## NdMg in Pm$\bar{3}$m, No. 221
isotropic Eliashberg theory in PBEsol results
T$_c$ (isotropic Migdal–Eliashberg): 0.4 K

## NaTl2Bi in P4/mmm
isotropic Eliashberg theory in PBEsol results
T$_c$ (isotropic Migdal–Eliashberg): 4.3 K

## SrRh$_3$Ga$_2$ in P6/mmm, No. 191
isotropic Eliashberg theory in PBEsol results
T$_c$ (isotropic Migdal–Eliashberg): 2.6 K

## Sr2Ca in P-3m1
isotropic Eliashberg theory in PBEsol results
T$_c$ (isotropic Migdal–Eliashberg): 0.0 K

## C15 CaNi$_2$
isotropic Eliashberg theory in PBEsol results
T$_c$ (isotropic Migdal–Eliashberg): 0.0 K

## La$_3$Te$_2$I$_2$ in R$\bar{3}$m, No. 166
isotropic Eliashberg theory in PBEsol results
T$_c$ (isotropic Migdal–Eliashberg): 0.7 K